Computed values

* CoFe2Mn in #156: MEAM (force field) volume per atom 11.7 Å^3/atom
* Sb2Se2Te in #166, tin-on-antimony substitution, ε_biaxial = +3%, strain plane (0001) in the ordered-cell basis, doping level 1/14: r2SCAN meta-GGA theoretical largest gap near EF 0.278 eV, theoretical E_LUMO − E_HOMO 0.000 eV
* CuGaAl in F-43m, neutral Cu-on-Ga antisite, 24-atom cell, from the pure elements: GGA-PBE (remark: doubtful: it includes the strain energy of another functional's geometry) defect formation energy 0.35 eV
* Cu2NbTi(100) surface in #10, film thickness 9.6 Å: DFT-LDA electronic DOS in a window of about ±0.2 eV centered on the Fermi energy 1.081 states/eV per atom